First-principles data

With SevenNet-0 (machine-learned potential), we obtain for a (010)-oriented AlBN2 surface (Cm) (6.8 Å film) a surface energy of 1.4 J/m². With r2SCAN, we obtain for a (010) slab of gold sesquioxide (Au2O3) (Fdd2) (9.6 Å film) a surface energy of 1.4 J/m². Calculations on a (11-20)-oriented α-germanium(II) telluride surface (R3m) (10.4 Å film) with PW91 (remark: doubtful: it includes the strain energy of another functional's geometry) yield a surface energy of 0.3 J/m². With PBE, we obtain for a (010)-oriented AlGaInP3 surface (Imm2) (8.0 Å film) a surface energy of 0.7 J/m². Calculations on a (110)-oriented ordered W0.2Mo0.8 surface (I4/m) (4.9 Å film) with PET-MAD-S 1.6 (machine-learned potential) yield a surface energy of 3.3 J/m². With PBE, we obtain for a (001)-oriented B20 cobalt monosilicide surface (4.4 Å film) (remark: doubtful: it includes the strain energy of another functional's geometry) a surface energy of 1.8 J/m². With vdW-DF, we obtain for a (110)-oriented RuOsB4 surface (Pmm2) (12.2 Å film) (remark: doubtful: it includes the strain energy of another functional's geometry) a surface energy of 2.0 J/m². With PBE, we obtain for a (11-20)-oriented AgAu surface (P-6m2) (8.6 Å film) (remark: doubtful: it includes the strain energy of another functional's geometry) a surface energy of 1.0 J/m². Calculations on a (001)-oriented Hf3S4 surface (C2/m) (11.2 Å film) with PBEsol yield a surface energy of 0.5 J/m². With EAM (force field), we obtain for the (001) surface of CoAl2 (I4/mmm) (8.3 Å film) a surface energy of 1.2 J/m². Calculations on a (11-20)-oriented ordered AlAs0.5Sb0.5 surface (P3m1) (8.4 Å film) with PBE yield a surface energy of 0.5 J/m². With PBE+D3(BJ), we obtain for a (110)-oriented chalcopyrite copper indium selenide surface (I-42d) (8.2 Å film) (remark: doubtful: it includes the strain energy of another functional's geometry) a surface energy of 0.6 J/m².